Computed values

Compound & Space group & System & Functional & Remark & Surface energy [J/m2] \\
\hline
CoCu$_4$ & C2/m & (100)-oriented surface, 11.0 Å thick layer & EAM (force field) & - & 1.8 \\
Sb$_2$InP$_3$ & P-6m2 & (11-20)-oriented surface, 4.6 Å thick layer & GGA-PBEsol & - & 0.4 \\
TiTaSi2 & R-3m & (11-20) surface, 5.4 Å film & PET-OMat-S (machine-learned potential) & - & 1.8 \\
cassiterite (SnO$_2$) & - & (001)-oriented surface, 6.4 Å thick layer & PBE+D3(BJ) & doubtful: it includes the strain energy of another functional's geometry & 2.0 \\
Ga$_3$Sb$_2$P & Imm2 & (010)-oriented surface, 6.2 Å thick layer & PET-OMat-S (machine-learned potential) & - & 0.5 \\
CdHgZnTe3 & Imm2 & (010) surface, 9.0 Å film & SevenNet-l3i5 (machine-learned potential) & - & 0.1 \\
Ge$_3$C & P-6m2 & (11-20)-oriented surface, 5.4 Å thick layer & GGA-PBEsol & - & 0.3 \\
LiCaN & Pnma & (010)-oriented surface, 3.6 Å thick layer & r²SCAN & - & 0.9 \\